First-principles data

Within r2SCAN, MnCoPtGa (space group F-43m) is found to have a N(EF) with SOC of 0.26 per eV per atom.